Simulation summary

Boltzmann equation in the hybrid HSE06, with Be's mass set to 65.4 gives chalcopyrite As2BeGe (temperature: 300, mass of: Be, mass: 65.4) an off-diagonal share of the phonon thermal conductivity at 300 K in an HSE06 BTE calculation with the mass of one atomic species changed of 0.93 %, a 4ph share of the total scattering rate of heat-carrying phonons at 300 K (HSE06 phonon BTE, mass substitution on one element) of 6.4 %, a 50% heat accumulation mean free path Λ50 at 300 K from the Boltzmann transport equation (HSE06, mass substitution on one element) of 141.3 nm, an a-axis lattice thermal conductivity at 300 K (BTE, HSE06, atomic mass of one element modified) of 41.05 W m-1 K-1, a κph,b (300 K, HSE06 BTE, modified mass for one atomic species) of 41.05 W m-1 K-1 and a HSE06 phonon thermal conductivity in the c direction at 300 K from the Boltzmann transport equation with the mass of one atomic species changed of 40.13 W m-1 K-1.
Boltzmann equation in the hybrid HSE06, with O's mass set to 32.1 predicts that OS3Zn4 (P-43m, No. 215) (temperature: 300, mass of: O, mass: 32.1) has an off-diagonal share of the phonon thermal conductivity at 300 K in an HSE06 BTE calculation with the mass of one atomic species changed of 2.12 %, a 4ph share of the total scattering rate of heat-carrying phonons at 300 K (HSE06 phonon BTE, mass substitution on one element) of 13.1 %, a 50% heat accumulation mean free path Λ50 at 300 K from the Boltzmann transport equation (HSE06, mass substitution on one element) of 251.5 nm, an a-axis lattice thermal conductivity at 300 K (BTE, HSE06, atomic mass of one element modified) of 16.52 W m-1 K-1, a κph,b (300 K, HSE06 BTE, modified mass for one atomic species) of 16.52 W m-1 K-1 and a HSE06 phonon thermal conductivity in the c direction at 300 K from the Boltzmann transport equation with the mass of one atomic species changed of 16.52 W m-1 K-1.
Boltzmann equation in the hybrid HSE06, with O's mass set to 26 gives the gold indium oxide AuInO2 (P6_3/mmc, No. 194) (temperature: 300, mass of: O, mass: 26.0) an off-diagonal share of the phonon thermal conductivity at 300 K in an HSE06 BTE calculation with the mass of one atomic species changed of 0.59 %, a 4ph share of the total scattering rate of heat-carrying phonons at 300 K (HSE06 phonon BTE, mass substitution on one element) of 8.9 %, a 50% heat accumulation mean free path Λ50 at 300 K from the Boltzmann transport equation (HSE06, mass substitution on one element) of 116.2 nm, an a-axis lattice thermal conductivity at 300 K (BTE, HSE06, atomic mass of one element modified) of 16.74 W m-1 K-1, a κph,b (300 K, HSE06 BTE, modified mass for one atomic species) of 16.74 W m-1 K-1 and a HSE06 phonon thermal conductivity in the c direction at 300 K from the Boltzmann transport equation with the mass of one atomic species changed of 33.37 W m-1 K-1.